{"formula": "Ca3La3Pd4", "sg": "C2", "xc": "DFT-HSE06", "mean density of states in a window of roughly ±0.4 eV centred on E_F [states/eV per atom]": 0.607}
{"formula": "Sr8RhAu2", "sg": "C2/m", "case": "(110) surface, 7.6 Å film", "xc": "BEEF-vdW", "E_surf [J/m²]": 0.43}
{"formula": "Mg3Lu2ScN3O3", "sg": "C2/m", "xc": "DFT-PBEsol", "remark": "doubtful", "static k value": 39.3}
{"formula": "CaYAuGe", "sg": "F-43m", "xc": "DFT-PBEsol", "remark": "without LO-TO splitting", "maximum zone-center phonon frequency (no LO-TO splitting) [1/cm]": 198}
{"formula": "Ba2SO5", "sg": "C2", "xc": "DFT (LDA)", "volume [Å3/atom]": 17.1}
{"formula": "Ba4Sr2Ca3", "sg": "C2/m", "case": "(010) surface, 7.0 Å film", "xc": "DFT-PBEsol", "vacuum work function [eV]": 2.54}
{"formula": "MgAg2GeS4", "sg": "Pmn21", "xc": "revTPSS", "remark": "doubtful: it includes the strain energy of another functional's geometry", "formation energy per atom [eV/atom]": -0.49}
{"formula": "TiAgAl2", "sg": "I-4m2", "xc": "PBEsol+DMFT", "largest local d moment surviving at long times in the paramagnet [Bohr magnetons]": 0.335, "maximum instantaneous local moment of a d shell [Bohr magnetons]": 1.710, "QP mass enhancement": 1.210}
{"formula": "LaPd4Al", "sg": "Cmmm", "case": "neutral La vacancy, 36-atom cell, from the pure elements", "xc": "TM", "remark": "doubtful: it includes the strain energy of another functional's geometry", "E_form [eV]": 5.35}
{"formula": "HfNbZn2", "sg": "P4/mmm", "case": "neutral V_{Zn} defect, 32-atom cell, from the pure elements", "xc": "DFT-PBEsol", "E_form [eV]": 2.31}
{"formula": "ferroelectric RDP", "sg": "Fdd2", "case": "N_{O} defect (next to 1 H and 1 P), 1 in 16", "xc": "DFT-r2SCAN", "energy of substitution [eV]": 4.70}
{"formula": "Ru2Ni5Ge2Si2", "sg": "P3m1", "case": "Mn substituting for Ni (next to 1 Ge, 3 Ni, 6 Ru and 4 Si), 1 in 15", "xc": "DFT-r2SCAN", "mean density of states in a window of roughly ±0.4 eV centred on E_F [states/eV per atom]": 0.521, "spin polarization ratio near the Fermi energy [%]": -9.77, "total spin magnetic moment of the cell [Bohr magnetons]": 4.621, "largest local spin magnetic moment μ_spin [Bohr magnetons]": 3.412}
{"formula": "CoSn4", "sg": "Ccce", "case": "(110) surface, 8.2 Å film", "xc": "HSEsol", "remark": "doubtful: it includes the strain energy of another functional's geometry", "E_surf [J/m²]": 0.81}
{"formula": "La3Pd3Ge", "sg": "Imm2", "case": "(010) surface, 10.8 Å film", "xc": "DFT-HSE06", "vacuum work function [eV]": 3.18}
{"formula": "Au8AgZn6", "case": "(0001)-oriented slab, about 11 Å thick (on the ordered crystal's own axes), with Pd for the outermost Au", "xc": "WC", "remark": "doubtful: the k-mesh, or the interpolation on it, may be too coarse", "vacuum work function [eV]": 4.55}
{"formula": "MnPd10", "sg": "C2/m", "xc": "vdW-DF2", "calculated energy gap [eV]": 0.00}
{"formula": "Sc6ZrSe8", "sg": "I4/mmm", "case": "neutral V_{Se} defect (5-fold site), 30-atom cell, from the pure elements", "xc": "PET-MAD-S 1.6 (machine-learned potential)", "E_form [eV]": 4.14}
{"formula": "RuIr4", "sg": "I4/m", "case": "(110) surface, 4.3 Å film", "xc": "SCAN+rVV10", "vacuum work function [eV]": 5.23}
{"formula": "ZrIr2Cu", "sg": "P4/mmm", "case": "Au_{Ir} defect, 6.25% Au", "xc": "DFT-r2SCAN", "mean density of states in a window of roughly ±0.4 eV centred on E_F [states/eV per atom]": 0.586}
{"formula": "Cs3Cl2Br", "sg": "P-3m1", "case": "(11-20) surface, 9.9 Å film", "xc": "DFT-r2SCAN", "calculated minimum vertical band gap [eV]": 4.612}
{"formula": "Ga2Al3PAs4", "sg": "Imm2", "case": "neutral Al_{As} defect (site 2 of 4), 30-atom cell", "xc": "DFT-HSE06", "remark": "doubtful: a hybrid seldom loses a moment, so this one has probably kept a false state from its start", "calculated width of the largest electronic gap close to E_F [eV]": 1.051, "calculated HOMO-LUMO gap [eV]": 0.000, "total spin magnetic moment of the cell [Bohr magnetons]": 0.000, "largest local spin magnetic moment μ_spin [Bohr magnetons]": 0.000}
{"formula": "Ca8Ga2Si", "sg": "C2/m", "case": "(100) surface, 8.5 Å film", "xc": "DFT-PBEsol", "E_surf [J/m²]": 0.77}
{"formula": "LuNiAl2", "sg": "Cmcm", "case": "(110) surface, 11.1 Å film", "xc": "DFT-r2SCAN", "E_surf [J/m²]": 1.93}
{"formula": "Fe13Si2", "sg": "C2/m", "case": "(100) surface, 11.3 Å film", "xc": "DFT-HSE06", "mean density of states in a window of roughly ±0.2 eV centred on E_F [states/eV per atom]": 0.286, "spin polarization ratio near the Fermi energy [%]": -32.81, "largest local spin magnetic moment μ_spin [Bohr magnetons]": 3.106}
{"formula": "Sb2S3", "sg": "P21/m", "case": "sheet, 2 layers", "xc": "SevenNet-l3i5+D3(BJ) (machine-learned potential)", "energy of cleavage [J/m²]": 0.49}
{"formula": "YInV2O8", "sg": "I-4m2", "case": "(100) surface, 7.0 Å film", "xc": "DFT-PBEsol", "ionisation energy [eV]": 7.38}
{"formula": "TiTa5NiPt", "sg": "Pmm2", "xc": "PET-OMat-S (machine-learned potential)", "volume [Å3/atom]": 16.7}
{"formula": "CaMg3", "sg": "P63/mmc", "case": "Hf substituting for Ca, 1 in 12", "xc": "r²SCAN+SOC", "mean density of states in a window of roughly ±0.4 eV centred on E_F [states/eV per atom]": 0.570}
{"formula": "NbNi2Si2", "sg": "I4/mmm", "case": "Co_{Ni} defect, 1 in 10", "xc": "DFT-HSE06", "remark": "doubtful", "energy of substitution [eV]": 0.21}
{"formula": "Zr4BN3", "sg": "Pm-3m", "case": "neutral V_{N} defect, 32-atom cell, from the pure elements", "xc": "PET-OMat-S (machine-learned potential)", "E_form [eV]": 3.52}
{"formula": "SrMgHfPt2", "sg": "I-4m2", "case": "(100) surface, 8.7 Å film", "xc": "PET-OMAD-S (machine-learned potential)", "E_surf [J/m²]": 1.13}
{"formula": "La2PtCuGe4", "sg": "Amm2", "case": "(010) surface, 8.7 Å film", "xc": "DFT-HSE06", "vacuum work function [eV]": 3.77}